Simulation summary

Calculations on a perovskite cell of 8 CaTiO3 units with 2 of its titanium atoms replaced by zirconium (one quasirandom arrangement, vanishing stress tensor, sp. gr. P21) with r2SCAN+rVV10 (remark: not checked against measurements; functionals give different space groups) yield an O contribution to the valence band maximum of 0.95 and a relative contribution of Ti orbitals to the CB edge of 0.93.
Calculations on gaseous IrOCl2 (name: dichlorooxoiridium) with binary-encounter-Bethe (BEB) theory on Hartree-Fock orbitals with an ωB97M-V threshold (remark: not checked against measurements; its ionization threshold is unsure; Hartree-Fock's electronic state may differ from DFT's) yield a total cross section for ionization by electron impact at 12 eV of 0.117 Å², a total cross section for ionization by electron impact at 15 eV of 0.954 Å², a total cross section for ionization by electron impact at 20 eV of 3.41 Å², a total cross section for ionization by electron impact at 30 eV of 7.14 Å², a total cross section for ionization by electron impact at 50 eV of 10.4 Å² and a total cross section for ionization by electron impact at 70 eV of 11.3 Å².
Calculations on the reaction WCl2* + H* → WCl* + HCl* on W(110) with optB88-vdW//rev-vdW-DF2 (remark: this method puts whole depositions too far uphill) yield a surface reaction energy ΔE, each adsorbate in its own cell of 2.41 eV.
Calculations on a neutral F atom interacting with a neutral Ba atom in vacuum (lowest-energy electronic state found) with scalar-relativistic r2SCAN yield an ε_HOMO(R = 0.5 Å) of -3.05 eV, an ε_HOMO(R = 0.6 Å) of -3.41 eV, an ε_HOMO(R = 0.7 Å) of -3.12 eV, an ε_HOMO(R = 0.8 Å) of -2.36 eV, an ε_HOMO(R = 0.9 Å) of -2.35 eV and an ε_HOMO(R = 1 Å) of -2.31 eV.
Calculations on the etch step (*Si)2(*SiCl)SiCl + NH3(g) → (*Si)2(*SiCl)Si(NH2) + HCl(g) (NH3 replacing Cl) on Cl/Si(100)-(2×1) with Cl-Si-Si-Cl dimers (1.18 nm² supercell) with RPBE//r2SCAN+rVV10 (remark: r2SCAN+rVV10 missed its lab check on barriers; a higher saddle may lie on the way; the saddle covers only a later part of the step; the saddle covers only part of the step) yield a transition-state energy relative to the adsorbed products of 0.49 eV.
With DD-RSH-CAM, we obtain for a zirconium-on-gallium substitution (ZrGa) in zinc blende GaP (remark: this method missed its lab check on levels) a zero-phonon line for hole capture in charge state 0 of 1.39 eV, a Franck–Condon relaxation energy on hole trapping by the 0 charge state of 0.12 eV, a vertical emission energy for radiative hole capture by the 0 state of 1.28 eV and a spectral width of the emission at T = 300 K (h⁺ capture, initial q = 0) of 0.18 eV.
Calculations on gaseous MoH4⁻ (quartet, anion of: molybdenum tetrahydride) with ωB97X-D3(BJ) yield a ZPVE of 0.521 eV, a lowest harmonic frequency of 151 cm^-1 and a maximum harmonic vibrational wavenumber of 1690 cm^-1.
With ωB97M-V//r2SCAN+rVV10, we obtain for the etch step *OH + *OH → *O + H2O(g) (H2O forming from OH and a neighbouring OH; once the site has reacted with 2 HBr) on clean (001)-oriented slab of monoclinic HfO2 (surface unit cell of 1.06 nm²) (remark: not checked against measurements; the initial surface may have a lower form; the product is barely a minimum; the surface is metastable, as it has a lower form) a ΔE_rxn before desorption of the products of 1.48 eV.
With hybrid DFT (HSE06), we obtain for V_O near the a-HfO2/a-InGaZnO4 interface (5.2 Å from interface 2 in a-InGaZnO4, coordinated by 1 Ga and 2 In, EF at the a-InGaZnO4 VBM, chemical potential referenced to O2 molecules) (remark: one site in one model; includes a wider rearrangement of the stack; not converged with the cell's size; a lower structure may be missing; not checked against measurements) an E_form(q = +2) of -2.10 eV.
Calculations on an interstitial hydrogen atom (H_i) in zincite (ZnO) with DFT (r2SCAN) yield a distance between H and its nearest neighbor O in the +1 charge state of 0.97 angstrom.
With PBEsol ΔSCF on r2SCAN+rVV10 geometries, we obtain for a surface Zr atom (bonded to 7 O; 1.6 Å below the adsorbate-free surface's top heavy atom) beside reacted H2O2 (split into HO2 (on Zr) and H (on O)) on hydroxylated monoclinic ZrO2(-111) surface (4.5 bridging OH/nm²) (areal coverage of 0.75 per square nanometer) (remark: its lab check passed, but had no case like this; its calibration, in a metal, may not carry over; other products may be lower; less sure for a transition metal in a compound) a BE(Zr 3d5/2) relative to E_vac of the surface prior to adsorption (single-line experimental calibration) of 185.62 eV.
With RPBE, we obtain for a lone In ad-atom on Co(0001) a dTS(ad–Co), shortest, lowest-barrier hop of 2.73 angstrom, a hTS of the easiest hop (zero at the clean surface's outermost atom) of 2.40 angstrom, a Bader charge at the saddle point of the lowest-barrier hop of 0.36 e and an absolute Hirshfeld spin moment of the adatom at the saddle point of the easiest hop of 0.13 Bohr magnetons.
Calculations on the reaction TaF5(g) + 13/4 SiH4(g) → TaSi2(s) + 5/4 SiF4(g) + 13/2 H2(g) with ωB97M-V with measured sublimation enthalpies and rev-vdW-DF2's formation energy of the solid (remark: this method missed its lab check) yield a ΔH(298 K) of reaction of -3.45 eV.
With PBE0-D3(BJ)//ωB97X-D3(BJ), we obtain for the gas-phase dissociative ionization e⁻ + furan → C4H3O (SMILES [c]1ccoc1) + H⁺ + 2 e⁻ a thermodynamic energy threshold E_thr at 0 K of 18.63 eV.
With DFT (r2SCAN), we obtain for a Ga atom (bonded to 4 O; to 5 O without the defect; 2.39 Å from the defect) at an O vacancy holding one H (charge +1; as H on metal; the missing O was bonded to 3 Ga; nearest metals Ga at 1.7 Å, Ga at 1.8 Å, Ga at 2.4 Å, Ga at 3.0 Å and Ga at 3.1 Å) in amorphous form of Ga2O3 (remark: such values missed their lab check; a learned potential made the glass; includes a lasting rearrangement of the glass) a ⁷¹Ga QCC (C_Q) of -21.8 MHz and an asymmetry parameter η of the electric field gradient tensor of 0.72.
Calculations on the reaction Al(Me-amd)(CH3)* → Al(Me-amd)* + CH3* on Ru(10-15) (Me-amd: N,N'-dimethylacetamidinate) with r2SCAN+rVV10//rev-vdW-DF2 (remark: this method puts whole depositions too far uphill) yield a surface reaction energy ΔE, each adsorbate in its own cell of -0.50 eV.
With DFT (r2SCAN), we obtain for a Ga atom (bonded to 4 O; 2.30 Å from the defect) at interstitial H (charge -1; as a hydroxyl; nearest metals Ga at 2.3 Å, Zn at 2.5 Å, Ga at 2.7 Å, Ga at 2.8 Å and Zn at 3.0 Å) in amorphous InGaZnO4 of low density (4.75 g/cm³) (remark: not checked against measurements; a learned potential made the glass; it may ionize in a larger cell; metals trap two of the electrons, and in HSE06 such forms are almost never as stable as charge +1; includes a lasting rearrangement of the glass; without the cell's charged background, about 0.2 eV higher per unit of positive charge; with the core hole its sign may differ) an initial-state Ga 1s core-level shift (CLS) from the mean Ga binding energy in the defect-free film of 0.22 eV and an initial-state chemical shift of the Ga 1s XPS binding energy from the same atom's defect-free value of 0.29 eV.
Calculations on the gas-phase protolysis Al(N(CH3)2)3 + HCOOH → Al(N(CH3)2)2(HCOO) + HN(CH3)2 with ωB97M-V//ωB97X-D3(BJ) yield a ΔrH(298 K) of -108.1 kJ/mol, a reaction free energy ΔG at 100 °C and 1 bar of -110.6 kJ/mol, a reaction free energy ΔG at 200 °C and 1 bar of -111.3 kJ/mol, a reaction free energy ΔG at 300 °C and 1 bar of -112.0 kJ/mol and a reaction free energy ΔG at 400 °C and 1 bar of -112.6 kJ/mol.
With DD-PBE0 on HSE06 geometries, we obtain for a silicon interstitial (Si_i) in 4H-SiC (4H polytype, charge -1, spin 1/2, about C1 symmetry, nucleus: Si with 2 C at 1.84 to 1.87 Å and 4 Si at 2.04 to 2.55 Å, part of the defect, 2.04 Å from the atom with the most spin) (remark: this charge is never the stable one; rough, as it's sensitive to the k-mesh; the isotropic part lacks core polarization) a ²⁹Si isotropic hf coupling (Axx + Ayy + Azz)/3 of 2.62 MHz and an anisotropic HF interaction constant b for ²⁹Si (defined by A∥ = a + 2b) of -5.01 MHz.
Calculations on the reaction Hf(NEtMe)4 → C12H31HfN4* + H* (by C-H scission; Hf(NEtMe)4 = tetrakis(ethylmethylamido)hafnium) at a full inhibitor layer of 3-hexyne (bound by hexyne → C6H9* + ½ H2; 2.7 per nm²), less one molecule per cell, on Cu (111), bare (at a gas pressure of 10 Pa, in a 1.48 nm² simulation cell) with transition-state theory on optB88-vdW//r2SCAN+rVV10 (remark: not checked against measurements; a product has no bond to the surface, and might desorb; the inhibitors move aside, over an unknown barrier; with estimated vibrations) yield a log10 of the rate constant of the reverse reaction in s⁻¹ at 250 °C of 11.7.
With r2SCAN+rVV10, we obtain for the reaction 1/2 H2(g) → H(surface) on clean Ni(111) surface after uptake of 14.4 H atoms/nm² (surface unit cell of 0.62 nm²) (remark: this method missed its lab check) a cumulative average reaction energy up to this coverage, starting from zero of -0.56 eV and a mean energy of reaction for raising the coverage from 9.6 per nm² to this value of -0.51 eV.
With r2SCAN+rVV10, we obtain for chlorotrimethylsilane adsorbed on pristine (100) surface of TiN (1.16 nm² surface unit cell) (remark: not checked against measurements; its electronic state is in doubt) an E_ads of the molecule (negative = bound) of -0.71 eV.
Calculations on the reaction O-Zr(NMe2)3* + H → O-Zr(NMe2)2* + HNMe2 (ligand's removal by a hydrogen atom; following O-H* + Zr(NMe2)4 → O-Zr(NMe2)3* + HNMe2; the grafted Zr is bonded to one O and one OH of the surface) on SiO2(101) surface (α-cristobalite) bearing 4.9 OH/nm² as single silanols (surface cell area 1.63 nm²) with r2SCAN+rVV10 yield a R(H-N) in the transition-state geometry, new bond of 1.51 angstrom, a d(Zr–N) at the TS (bond cleaved) of 2.23 angstrom and a lower bound on the TS imaginary frequency of 803 cm^-1.
With DFT (LDA), we obtain for the polar Pca2₁ phase of ZrO2 with 6.25 cat.% Ge (epitaxial constraint: polar phase (001), biaxial strain -2%, orientation of lowest energy for this phase, 1 SQS, Zr30Ge2O64) (remark: not checked against measurements) a calculated band-gap energy (counting any defect levels) of 3.6 eV.
Calculations on CHCCHCHCHC* → CHCCH* + CHCHC* on Rh(211) with harmonic transition-state theory on RPBE//rev-vdW-DF2 yield a log10 kf(200 °C) in s⁻¹ of -1.0, a log10 kf(300 °C) in s⁻¹ of 1.5, a log10 kf(400 °C) in s⁻¹ of 3.3 and a log10 of the reverse reaction rate per site in s⁻¹ at unit coverages and 300 °C of 0.8.
Calculations on the gas-phase DEA reaction SnBrI2 + e⁻ → SnI2 + Br⁻ with ωB97M-V//ωB97X-D3(BJ) (remark: not checked against measurements) yield a thermodynamic energy threshold E_thr at 0 K of -1.68 eV.
Calculations on an O atom (bonded to 1 In and 2 Ga; 2.68 Å from the defect) at an O vacancy holding two H (charge +2; as one H on metal and a hydroxyl; the missing O was bonded to 2 In and 1 Ga; nearest metals Ga at 1.9 Å, In at 2.1 Å, In at 2.2 Å, Ga at 3.2 Å and Ga at 3.2 Å) in a-InGaZnO (In:Ga:Zn = 1:3:2) with DFT (r2SCAN) (remark: such values missed their lab check; a learned potential made the glass) yield a ¹⁷O quadrupolar coupling constant C_Q of 5.41 MHz and an asymmetry parameter η of the electric field gradient tensor of 0.60.
Calculations on electron-impact cracking of SbHF2 gas to SbHF⁺ + F + 2e⁻ with CCSD(T)//ωB97X-D3(BJ) (remark: not checked against measurements) yield a thermodynamic energy threshold E_thr at 0 K of 13.32 eV.
Calculations on surface V_Ru on RuSi(211) (CsCl prototype, Ru/Si termination) (surface reconstruction not considered) with DFT (r2SCAN) (remark: not checked against measurements; may include the magnetism of the slab's underside; uses lower magnetic states in which it wasn't relaxed; this ideal face wouldn't be stable in equilibrium) yield an effective formation energy at 300 °C relative to the stoichiometric bulk crystal of -0.60 eV.
Calculations on the reaction In(OH)2(g) → In(OH)(g) + OH(g) with CCSD(T)//ωB97X-D3(BJ) (remark: not checked against measurements) yield a bond dissociation energy at 0 K of 1.70 eV.
With RPBE//rev-vdW-DF2, we obtain for CCHCHCHC(ads) → CHCHCHC(ads) + C(ads) on Ir(111) an activation energy (Ea) relative to the adsorbed reactant state of 1.72 eV.
With binary-encounter-Bethe (BEB) theory on Hartree-Fock orbitals with an ωB97M-V threshold, we obtain for gaseous ZnHBr (name: bromohydridozinc) (remark: not checked against measurements) a kiz (Maxwellian, Te = 2 eV) of 2.5e-16 m³/s, a kiz (Maxwellian, Te = 3 eV) of 2.1e-15 m³/s, a kiz (Maxwellian, Te = 5 eV) of 1.3e-14 m³/s and a kiz (Maxwellian, Te = 10 eV) of 6e-14 m³/s.